DFT results

free-standing ($\bar{1}$11) slab of monoclinic (P21/c) ZrO$_2$ with 6 cation layers, p(2×1), clean surfaces, 2 Al on Zr sites plus 1 O vacancy per 89 Å², dopants one cation layer below the surface by r²SCAN on r²SCAN+rVV10 geometries (remark: the same calculation in r2SCAN+rVV10 missed its lab check) -> segregation energy from the film's middle (negative if favorable) -0.171 eV per Al
substrate-free HfO$_2$ film with a thickness of 6 cation layers, cut parallel to the (010) plane of the polar Pca21 crystal, polar axis c, 2×1 cell, bare, doped with 2 Al for Hf and 1 O vacancy per 53 Å² cell, dopants in the outermost cation layer at the face with the higher vacuum level before doping by one-shot HSE06 on r²SCAN+rVV10 orbitals and geometries (remark: the same calculation in r2SCAN+rVV10 missed its lab check; the doped film is only metastable with the dopants in the middle) -> segregation energy from the film's middle (negative if favorable) -0.457 eV per Al